- SiO2 (amorphous, dried, strained exposed Si, 1.4 free OH/nm²), reaction O-H* + Ru(tmm)(CO)3 → O-Ru(CO)3(tmm·H)* (Ru(tmm)(CO)3 = tricarbonyl(trimethylenemethane)ruthenium) at a full inhibitor layer of (dimethylamino)trimethylsilane (bound by SiMe3(NMe2) → SiC3H9* + C2H6N*; 0.7 per nm²), 1.45 nm² cell: ωB97M-V//r2SCAN+rVV10 (remark: not checked against measurements; one patch of a glass that a learned potential made; the slab has a lower form) transition-state energy (relative to the separated reactants) 0.60 eV, activation barrier (from the adsorbed state) 1.41 eV, shift of the transition-state energy by the inhibitor (inhibited less uninhibited surface, each at its best site) 0.22 eV, reaction energy (from the separated reactants to the adsorbed products) -0.85 eV
- bare copper(111), reaction AlEt3 → AlEt2* + Et* (AlEt3 = triethylaluminium) at a full inhibitor layer of butanethiol (bound by BuSH → C4H9S* + ½ H2; 6.1 per nm²), 1.48 nm² cell, gas at 10 Pa: transition-state theory on rev-vdW-DF2//r2SCAN+rVV10 (remark: not checked against measurements; a higher saddle may lie on the way; a surface atom is drawn up, over an unknown barrier; an inhibitor lifts off the surface, over an unknown barrier; from a constrained structure, not a true saddle; includes a rearrangement of the surface; the inhibitors move aside, over an unknown barrier; the product can fall back, so it assumes a further step that takes 1 s; the top may be a constrained point on the way into the layer; with estimated vibrations) log10 of the net rate per site in s⁻¹, ignoring competing reactions (150 °C) -30.9, log10 of the net rate per site in s⁻¹, ignoring competing reactions (250 °C) -27.5, log10 of the net rate per site in s⁻¹, ignoring competing reactions (350 °C) -25.2
- non-crystalline HfO2 with 6.7 surface OH groups per square nanometer, reaction O-H* + MoCl5 → O-MoCl4* + HCl at a full inhibitor layer of trimethoxy(propyl)silane (bound by Si(nPr)(OMe)3 + H* → SiC5H13O2* + CH4O; 2.5 per nm²), 1.19 nm² cell, gas at 10 Pa: transition-state theory on rev-vdW-DF2//r2SCAN+rVV10 (remark: not checked against measurements; from a constrained structure, not a true saddle; one patch of a glass that a learned potential made; other bonds change too; the true top may be higher; with estimated vibrations) log10 of the net rate per site in s⁻¹, ignoring competing reactions (250 °C) -15.3, log10 of the net rate per site in s⁻¹, ignoring competing reactions (400 °C) -12.3, log10 of the net rate per site in s⁻¹, ignoring competing reactions (550 °C) -10.4
- bare ruthenium(0001), reaction HfCl4 → HfCl3* + Cl* at a full inhibitor layer of CF3C2H4SH (bound by CF3C2H4SH → C3H4SF3* + ½ H2; 5.7 per nm²), less one molecule per cell,, 1.57 nm² cell: r2SCAN+rVV10 (remark: the inhibitors move aside, over an unknown barrier; the reference layer relaxed to a lower form) reacting Hf-Cl distance at the transition state 3.03 Å, reacting Hf-Ru distance at the transition state 2.70 Å, reacting Cl-Ru distance at the transition state 2.38 Å
- a-Si3N4 with 4.3 NH2/nm² and 4.3 NH/nm², reaction N-H* + HfCp(NMe2)3 → N-Hf(NMe2)3* + CpH (HfCp(NMe2)3 = (cyclopentadienyl)tris(dimethylamido)hafnium), 1.16 nm² cell: ωB97M-V//r2SCAN+rVV10 (remark: r2SCAN+rVV10 missed its lab check on barriers; a lower, reacted state exists; crowded by its periodic images; its edge-sharing tetrahedra may be unusually reactive; one patch of a glass that a learned potential made; the slab has a lower form) activation barrier (from the adsorbed state) 1.61 eV
- TiN (100), bare, H2 adsorbed on a full inhibitor layer of pyrrole (bound by pyrrole → C4H4N* + ½ H2; 3.9 per nm²), 1.78 nm² cell, gas at 10 Pa: transition-state theory on r2SCAN+rVV10 (remark: this method missed its lab check on layers' densities and losses; includes a rearrangement of the surface) log10 of the equilibrium fractional coverage by the intact molecule, ignoring reactions (250 °C) -9.5
- W(110)-(2×1)-O (0.5 ML, threefold hollow sites), reaction HfCp(NMe2)3 → C11H22HfN3* + H* (by C-H scission, on the surface's metal atoms; HfCp(NMe2)3 = (cyclopentadienyl)tris(dimethylamido)hafnium), 1.13 nm² cell, gas at 10 Pa: transition-state theory on r2SCAN+rVV10 (remark: this method missed its lab check on sticking probabilities; crowded by its periodic images) Arrhenius activation energy of the reaction from the adsorbed state (250 °C) 0.79 eV, log10 of the prefactor of the reaction from the adsorbed state in s⁻¹ (250 °C) 12.2, log10 of the reverse rate constant in s⁻¹ (250 °C) 3.4, log10 of the reaction probability per collision (250 °C) -1.7
- disordered RuO2 layer on Ru(0001), with 3.8 OH per nm² (a model of ruthenium's native oxide), tricarbonyl(trimethylenemethane)ruthenium adsorbed on a full inhibitor layer of acetylacetone (enol) (bound by Hacac + OH* → C5H7O2* + H2O; 2.5 per nm²), less one molecule per cell,, 1.57 nm² cell: transition-state theory on r2SCAN+rVV10 (remark: not checked against measurements; one patch of a glass that a learned potential made; with estimated vibrations) Arrhenius activation energy of molecular desorption (250 °C) 0.78 eV, log10 of the prefactor of molecular desorption in s⁻¹ (250 °C) 17.6, log10 of the rate constant of molecular desorption in s⁻¹ (150 °C) 8.2, log10 of the rate constant of molecular desorption in s⁻¹ (250 °C) 10.0, log10 of the rate constant of molecular desorption in s⁻¹ (350 °C) 11.2
- 4H-SiC(0001) with 1 ML of OH (one atop each surface Si), reaction O-H* + Hf(MeCp)2Me(OMe) → O-Hf(MeCp)2Me* + MeOH (Hf(MeCp)2Me(OMe) = methoxo(methyl)bis(methylcyclopentadienyl)hafnium), 0.98 nm² cell: ωB97M-V//r2SCAN+rVV10 (remark: r2SCAN+rVV10 missed its lab check on barriers; on the hexagonally stacked one of this polytype's two terraces) activation barrier (from the adsorbed state) 1.55 eV, transition-state energy (relative to the separated reactants) 0.61 eV
- a-Al2O3/O-Mo(PhEt)(PhEt·H)* with 7.2 OH nm⁻², formed via O-H* + Mo(PhEt)2 → O-Mo(PhEt)(PhEt·H)*, reaction Mo(PhEt)(PhEt·H)* + H2 → Mo(PhEt·H)(H2)* + PhEt, 2.22 nm² cell: optB88-vdW//r2SCAN+rVV10 (remark: not checked against measurements; a lower path may exist; one patch of a glass that a learned potential made; the slab has a lower form) activation barrier (from the adsorbed state) 1.12 eV, transition-state energy (relative to the separated reactants) 1.04 eV
- O-Mo(NMe2)3* on amorphous TiO2 (4.1 OH nm⁻²) formed from Mo(NMe2)4 and O-H* by HNMe2 elimination, reaction Mo(NMe2)3* + H2 → MoH(NMe2)2* + HNMe2, 1.46 nm² cell, gas at 10 Pa: transition-state theory on HSE06-D3(BJ)//r2SCAN+rVV10 (remark: not checked against measurements; its electronic state is in doubt; one patch of a glass that a learned potential made; the precursor's own reaction is doubtful) Arrhenius activation energy of desorption of the gaseous product (250 °C) 1.42 eV, log10 of the rate constant of desorption of the gaseous product in s⁻¹ (250 °C) 3.7